{"formula": "SrCaSCl2", "sg": "P2/m", "xc": "HSE", "electron effective mass [m_e]": 0.67}
{"formula": "trigonal Cs2O6PtTe", "sg": "#164", "xc": "r2SCAN-L", "electron effective mass [m_e]": 4.31}
{"formula": "SbTaO4", "sg": "Cmc21", "xc": "mBJ", "electron effective mass [m_e]": 1.63}
{"formula": "monoclinic C2H5O3Re", "sg": "#14", "case": "pressure: 4.5 GPa", "xc": "SCAN", "electron effective mass [m_e]": 3.76}
{"formula": "GdAsO4", "sg": "I41/a", "xc": "GGA-PBEsol", "electron effective mass [m_e]": 4.25}
{"formula": "monoclinic F2GeH2", "sg": "#12", "xc": "MS0", "electron effective mass [m_e]": 0.95}
{"formula": "C2H6Br5SeTa", "sg": "Cmc21", "case": "-0.8% biaxial strain in the (100) plane", "xc": "optB88-vdW", "remark": "doubtful", "electron effective mass [m_e]": 3.75}
{"formula": "MgZn7O8", "sg": "Cm", "case": "+1.6% biaxial strain in the (100) plane, other dimensions held", "xc": "GGA-PBEsol", "electron effective mass [m_e]": 0.16}